Calculated properties

Compound, Symmetry, Method, Result
TbPt2Si2, I4/mmm, r²SCAN, density of states at the Fermi level 0.52 per eV per atom
C11H12ClF3N2O2RuS, P-1, r²SCAN+rVV10 shifted to the HSE06 gap, static refractive index n(0) 1.74; electronic part of the relative permittivity (εel) 3.01; n(589 nm) 1.77; long-wavelength Δn 0.125; Δn(589 nm) 0.140; reciprocal dispersive power 31